{"formula": "TeSe2", "sg": "P1", "xc": "HSE06", "calculated band gap [eV]": 1.52}
{"formula": "fresnoite-type Na2VO(P2O7)", "xc": "r2SCAN+U", "net moment [μB/atom]": 0.00}
{"formula": "CsMn3O6", "sg": "C2/m", "xc": "r2SCAN+U", "largest spin moment within a sphere [μB]": 3.32}
{"formula": "TlInF6", "sg": "P-31c", "xc": "r²SCAN", "mean Bader basin volume (Tl) [Å³]": 14.8, "mean Bader basin volume (In) [Å³]": 11.2, "mean Bader basin volume (F) [Å³]": 15.6}
{"formula": "ScAuAl", "sg": "P-62c", "xc": "r²SCAN", "quadrupole coupling size (Al) [MHz]": 3.93, "highest NQR line (Al) [MHz]": 1.05}
{"formula": "MoNiIr2", "sg": "Pmmn", "xc": "r²SCAN", "bulk modulus [GPa]": 323}
{"formula": "Sc4ZrAl2", "sg": "R-3m", "xc": "r²SCAN", "plasma frequency [eV]": 1.91, "rms Fermi velocity [×10⁵ m/s]": 1.80, "resistivity times mean free path [×10⁻¹⁶ Ω m²]": 26.4, "lowest plasma frequency [eV]": 1.72, "highest plasma frequency [eV]": 2.00, "resistivity times mean free path along best axis [×10⁻¹⁶ Ω m²]": 23.3}
{"formula": "CaLaNi4Ge2", "sg": "P-6m2", "xc": "r²SCAN", "field gradient Vzz (Ca) [×10²¹ V/m²]": -3.13, "field gradient's asymmetry (Ca)": 0.00, "quadrupole coupling size (Ca) [MHz]": 3.09, "highest NQR line (Ca) [MHz]": 0.661, "field gradient Vzz (La) [×10²¹ V/m²]": -16.1, "field gradient's asymmetry (La)": 0.00}